Simulation summary

[r2SCAN] chlorine substituted for rhodium at the coincidence interface of RhAl(110) and oxygen-terminated alpha-quartz SiO2(0001), most stable site, one solute atom per 1.25 nm², matched at 10:6 surface cells, rotated by 0°, SiO2 strained by 0.9% and -1.1% (remark: an idealized interface, with no sites tried inside the SiO2; the partner has distorted): closest Cl-Rh separation at the solute atom = 2.33 Å, closest Cl-O separation at the solute atom = 2.91 Å, closest Cl-Al separation at the solute atom = 3.13 Å, Bader partial charge of the Cl impurity atom = -0.48 e, Voronoi volume VV of solute Cl = 20.0 Å³